1. Hf(10$\bar{1}$1) grown on ZnSe(110): r²SCAN+rVV10 minimum atom–atom distance between film and substrate 2.69 Å, interfacial dipole shift -0.0102 eV
2. Fm-3m Ac(111) on R-3c AlF3(01-12), fit 3: r²SCAN+rVV10 minimum atom–atom distance between film and substrate 2.56 Å, interfacial dipole shift -2.59 eV
3. NbAs(103) grown on Gd$_{2}$O$_{3}$(110): r²SCAN+rVV10 minimum atom–atom distance between film and substrate 1.96 Å, interfacial dipole shift 2.46 eV
4. Au(100) grown on Na$_{2}$PtO$_{2}$(011), lattice match 4: r²SCAN+rVV10 minimum atom–atom distance between film and substrate 2.72 Å, interfacial dipole shift 2.88 eV
5. Al(100) grown on Sr$_{3}$V$_{2}$O$_{8}$(0001), lattice match 2: r²SCAN+rVV10 minimum atom–atom distance between film and substrate 1.81 Å, interfacial dipole shift 2.86 eV
6. R-3 Mo3Te4(10-11) on C2/c NdNbO4(110): r²SCAN+rVV10 minimum atom–atom distance between film and substrate 2.18 Å, interfacial dipole shift 0.938 eV
7. TiTe$_{2}$(0001) grown on NbO$_{2}$(101): r²SCAN+rVV10 minimum atom–atom distance between film and substrate 2.95 Å, interfacial dipole shift 1.64 eV
8. TiN(100) grown on CuAlTe$_{2}$(001): r²SCAN+rVV10 minimum atom–atom distance between film and substrate 2.98 Å, interfacial dipole shift -2.09 eV
9. P42/mnm FeF2(110) on P3221 SiO2(01-11): r²SCAN+rVV10 minimum atom–atom distance between film and substrate 1.61 Å
10. Al(111) grown on MgMoN$_{2}$(10$\bar{1}$4), lattice match 2: r²SCAN+rVV10 minimum atom–atom distance between film and substrate 1.91 Å, interfacial dipole shift 0.501 eV
11. VP(10$\bar{1}$0) grown on ZnTe(110), lattice match 2: r²SCAN+rVV10 minimum atom–atom distance between film and substrate 2.36 Å, interfacial dipole shift 0.452 eV
12. CuTe(001) grown on Te$_{2}$O$_{5}$(10$\bar{1}$), lattice match 2: r²SCAN+rVV10 minimum atom–atom distance between film and substrate 1.99 Å, interfacial dipole shift -0.777 eV